Simulation summary

mercury(II) tungstate [I41/a, no. 88] | r²SCAN+rVV10 | enthalpy of formation: -1.69 eV/atom; vs expt.: HgWO4 (C2/c): formation enthalpy -937 kJ/mol (298 K)
ordered In0.75Ga0.25 [Pm-3m, no. 221] | GGA-PBEsol | cell volume per atom: 23.6 Å³/atom